Task: estimate the r2SCAN result for SrB₂TeO₆ (R-3, No. 148).
Answer: n(O 2p) per atom summed over filled states 5.0 and occupied O 2p band center relative to the valence band maximum -3.92 eV

Task: estimate the r2SCAN result for YScPd4Zn2 (R-3m).
Answer: n(Y 4d) per atom summed over filled states 2.1, occupied Y 4d band centre relative to EF -2.64 eV, n(Sc 3d) per atom summed over filled states 1.8, occupied Sc 3d band centre relative to EF -2.84 eV, n(Pd 4d) per atom summed over filled states 9.4 and occupied Pd 4d band centre relative to EF -3.39 eV

Q: What does r2SCAN give for Pd13S2 (P-1)?
A: The n(Pd 4d) per atom summed over filled states is 9.3, the occupied Pd 4d band centre relative to EF is -2.65 eV, the n(S 3p) per atom summed over filled states is 4.0 and the occupied S 3p band centre relative to EF is -7.10 eV.

Q: What does r2SCAN give for Sr₂CaTaO₆ (C2/m, No. 12)?
A: The n(Ta 5d) per atom summed over filled states is 2.3, the occupied Ta 5d band centre relative to EF is -3.13 eV, the n(O 2p) per atom summed over filled states is 5.1 and the occupied O 2p band centre relative to EF is -1.62 eV.

Q: What does r2SCAN give for Ba(NH2)2 (I41/amd)?
A: The n(Ba 5p) per atom summed over filled states is 6.0, the occupied Ba 5p band center relative to the valence band maximum is -11.31 eV, the n(N 2p) per atom summed over filled states is 4.6, the occupied N 2p band center relative to the valence band maximum is -2.64 eV, the n(H 1s) per atom summed over filled states is 0.4 and the occupied H 1s band center relative to the valence band maximum is -5.79 eV.

Q: What does r2SCAN+rVV10 give for C₃₂H₂₆CuN₈O₁₀ (P-1, No. 2)?
A: The n(N 2p) per atom summed over filled states is 3.6, the occupied N 2p band center relative to the valence band maximum is -5.69 eV, the n(H 1s) per atom summed over filled states is 0.6 and the occupied H 1s band center relative to the valence band maximum is -7.12 eV.

Q: What does r2SCAN give for LaIrIn₄Ga (P4/mmm, No. 123)?
A: The n(La 5d) per atom summed over filled states is 2.5, the occupied La 5d band centre relative to EF is -2.48 eV, the n(La 4f) per atom summed over filled states is 0.2, the occupied La 4f band centre relative to EF is -1.27 eV, the n(Ir 5d) per atom summed over filled states is 8.1 and the occupied Ir 5d band centre relative to EF is -2.69 eV.

Q: What does r2SCAN+rVV10 give for Ga2TeSeS (Cc)?
A: The n(Ga 4s) per atom summed over filled states is 1.1, the occupied Ga 4s band center relative to the valence band maximum is -7.47 eV, the n(Ga 4p) per atom summed over filled states is 1.8, the n(Te 5s) per atom summed over filled states is 1.7, the occupied Te 5s band center relative to the valence band maximum is -11.04 eV and the n(Te 5p) per atom summed over filled states is 4.1.

Q: What does r2SCAN give for RaZr₂F₁₀ (C2/c, No. 15)?
A: The n(Zr 4d) per atom summed over filled states is 1.5, the occupied Zr 4d band center relative to the valence band maximum is -2.64 eV, the n(F 2p) per atom summed over filled states is 5.6 and the occupied F 2p band center relative to the valence band maximum is -1.48 eV.

Task: estimate the r2SCAN+rVV10 result for ZrTaTe₄ (P-3m1, No. 164).
Answer: n(Te 5p) per atom summed over filled states 4.3 and occupied Te 5p band centre relative to EF -3.08 eV

Task: estimate the r2SCAN result for Mo₁₂AlGe₃ (Pmmm, No. 47).
Answer: n(Ge 4p) per atom summed over filled states 2.8 and occupied Ge 4p band centre relative to EF -4.44 eV

Q: What does r2SCAN give for Sr₃Pd₂Au₉ (Immm, No. 71)?
A: The n(Pd 4d) per atom summed over filled states is 9.6, the occupied Pd 4d band centre relative to EF is -2.23 eV, the n(Au 5d) per atom summed over filled states is 9.8 and the occupied Au 5d band centre relative to EF is -4.24 eV.

Q: What does r2SCAN give for Fe5IrSi2 (P-4m2)?
A: The n(Fe 3d) per atom summed over filled states is 6.8, the occupied Fe 3d band centre relative to EF is -2.62 eV, the n(Ir 5d) per atom summed over filled states is 8.2, the occupied Ir 5d band centre relative to EF is -4.03 eV, the n(Si 3p) per atom summed over filled states is 3.1 and the occupied Si 3p band centre relative to EF is -5.00 eV.

Q: What does r2SCAN give for Co2NbIn (Fm-3m)?
A: The n(Co 3d) per atom summed over filled states is 7.8, the occupied Co 3d band centre relative to EF is -1.97 eV, the n(Nb 4d) per atom summed over filled states is 4.4, the occupied Nb 4d band centre relative to EF is -2.65 eV, the n(In 5s) per atom summed over filled states is 1.1 and the occupied In 5s band centre relative to EF is -6.98 eV.

Task: estimate the r2SCAN result for CeY2N3 (P-3m1).
Answer: n(Ce 5d) per atom summed over filled states 1.6, occupied Ce 5d band centre relative to EF -3.17 eV, n(Ce 4f) per atom summed over filled states 1.0, occupied Ce 4f band centre relative to EF -1.16 eV, n(Y 4d) per atom summed over filled states 1.4 and occupied Y 4d band centre relative to EF -3.03 eV

Task: estimate the r2SCAN result for La₃CdAlS₇ (P6₃, No. 173).
Answer: n(La 5d) per atom summed over filled states 1.7, n(La 4f) per atom summed over filled states 0.2, occupied La 4f band center relative to the valence band maximum -1.30 eV, n(Cd 4d) per atom summed over filled states 10, occupied Cd 4d band center relative to the valence band maximum -7.89 eV and n(Al 3p) per atom summed over filled states 1.6

Q: What does r2SCAN give for Ca₃Cu₆Al₂ (Im-3m, No. 229)?
A: The n(Cu 3d) per atom summed over filled states is 9.8, the occupied Cu 3d band centre relative to EF is -3.24 eV, the n(Al 3p) per atom summed over filled states is 3.1 and the occupied Al 3p band centre relative to EF is -2.59 eV.

Task: estimate the r2SCAN result for YCu₂Sn₂ (P2₁/m, No. 11).
Answer: n(Y 4d) per atom summed over filled states 2.1, occupied Y 4d band centre relative to EF -2.34 eV, n(Cu 3d) per atom summed over filled states 9.7, occupied Cu 3d band centre relative to EF -3.53 eV, n(Sn 5s) per atom summed over filled states 1.4 and occupied Sn 5s band centre relative to EF -7.83 eV

Q: What does r2SCAN+U+rVV10 give for RbNaMnI₄ (P2₁/m, No. 11)?
A: The n(Rb 4p) per atom summed over filled states is 6.0, the occupied Rb 4p band center relative to the valence band maximum is -10.26 eV, the n(Mn 3d) per atom summed over filled states is 5.3, the occupied Mn 3d band center relative to the valence band maximum is -3.60 eV, the n(I 5p) per atom summed over filled states is 5.6 and the occupied I 5p band center relative to the valence band maximum is -1.43 eV.

Q: What does r2SCAN+U give for Na₃Ti₂VO₆ (P-1, No. 2)?
A: The n(Ti 3d) per atom summed over filled states is 2.1, the occupied Ti 3d band center relative to the valence band maximum is -4.50 eV, the n(V 3d) per atom summed over filled states is 3.5, the occupied V 3d band center relative to the valence band maximum is -1.59 eV, the n(O 2p) per atom summed over filled states is 5.1 and the occupied O 2p band center relative to the valence band maximum is -4.96 eV.

Task: estimate the r2SCAN+U+rVV10 result for KMoCl₆ (Cm, No. 8).
Answer: n(K 3p) per atom summed over filled states 6.0, occupied K 3p band center relative to the valence band maximum -11.79 eV, n(Mo 4d) per atom summed over filled states 4.4, n(Cl 3p) per atom summed over filled states 5.3 and occupied Cl 3p band center relative to the valence band maximum -1.90 eV

Task: estimate the r2SCAN result for ScPd₄Au₃ (I4/mmm, No. 139).
Answer: n(Sc 3d) per atom summed over filled states 1.7, occupied Sc 3d band centre relative to EF -3.04 eV, n(Pd 4d) per atom summed over filled states 9.4, occupied Pd 4d band centre relative to EF -2.69 eV, n(Au 5d) per atom summed over filled states 9.7 and occupied Au 5d band centre relative to EF -4.41 eV

Q: What does r2SCAN give for Ta₃Al₂Si₄ (C2, No. 5)?
A: The n(Ta 5d) per atom summed over filled states is 4.3, the occupied Ta 5d band centre relative to EF is -2.35 eV, the n(Al 3p) per atom summed over filled states is 2.1, the occupied Al 3p band centre relative to EF is -3.96 eV, the n(Si 3p) per atom summed over filled states is 2.7 and the occupied Si 3p band centre relative to EF is -3.71 eV.

Task: estimate the r2SCAN result for hcp Rh (P63/mmc).
Answer: n(Rh 4d) per atom summed over filled states 8.1 and occupied Rh 4d band centre relative to EF -3.23 eV

Q: What does r2SCAN+rVV10 give for YZnInSe3 (Pnma)?
A: The n(Se 4p) per atom summed over filled states is 4.8 and the occupied Se 4p band center relative to the valence band maximum is -2.71 eV.

Task: estimate the r2SCAN result for UCo2P2 (P4/nmm).
Answer: n(U 6d) per atom summed over filled states 3.1, n(U 5f) per atom summed over filled states 3.0, occupied U 5f band centre relative to EF -0.99 eV, n(Co 3d) per atom summed over filled states 7.9, occupied Co 3d band centre relative to EF -2.36 eV and n(P 3p) per atom summed over filled states 3.5

Q: What does r2SCAN give for ZnGe₂As₃ (Cc, No. 9)?
A: The n(Zn 3d) per atom summed over filled states is 10, the occupied Zn 3d band centre relative to EF is -7.90 eV, the n(Ge 4s) per atom summed over filled states is 1.5, the occupied Ge 4s band centre relative to EF is -9.72 eV, the n(Ge 4p) per atom summed over filled states is 2.4 and the n(As 4s) per atom summed over filled states is 1.7.

Q: What does r2SCAN+rVV10 give for CuAlBr3Cl (P1)?
A: The n(Cu 3d) per atom summed over filled states is 9.9, the occupied Cu 3d band center relative to the valence band maximum is -0.43 eV, the n(Al 3p) per atom summed over filled states is 1.5, the n(Br 4p) per atom summed over filled states is 5.4, the occupied Br 4p band center relative to the valence band maximum is -3.37 eV and the n(Cl 3p) per atom summed over filled states is 5.5.

Q: What does r2SCAN give for Ti₂CrAg (P4/mmm, No. 123)?
A: The n(Ti 3d) per atom summed over filled states is 2.9, the occupied Ti 3d band centre relative to EF is -1.61 eV, the n(Cr 3d) per atom summed over filled states is 5.1, the occupied Cr 3d band centre relative to EF is -1.96 eV, the n(Ag 4d) per atom summed over filled states is 9.8 and the occupied Ag 4d band centre relative to EF is -5.44 eV.

Q: What does r2SCAN give for HfZrIrCu (F-43m, No. 216)?
A: The n(Hf 5d) per atom summed over filled states is 3.0, the occupied Hf 5d band centre relative to EF is -2.95 eV, the n(Zr 4d) per atom summed over filled states is 3.1, the occupied Zr 4d band centre relative to EF is -2.83 eV, the n(Ir 5d) per atom summed over filled states is 7.9 and the occupied Ir 5d band centre relative to EF is -3.59 eV.

Q: What does r2SCAN give for MgNiIrZn (F-43m)?
A: The n(Ni 3d) per atom summed over filled states is 9.0, the occupied Ni 3d band centre relative to EF is -1.42 eV, the n(Ir 5d) per atom summed over filled states is 8.7, the occupied Ir 5d band centre relative to EF is -2.28 eV, the n(Zn 3d) per atom summed over filled states is 10 and the occupied Zn 3d band centre relative to EF is -6.87 eV.

Q: What does r2SCAN give for Zr4Pt2O (I4/mmm)?
A: The n(Zr 4d) per atom summed over filled states is 2.9, the occupied Zr 4d band centre relative to EF is -2.62 eV, the n(Pt 5d) per atom summed over filled states is 8.8, the occupied Pt 5d band centre relative to EF is -4.17 eV, the n(O 2p) per atom summed over filled states is 4.8 and the occupied O 2p band centre relative to EF is -7.45 eV.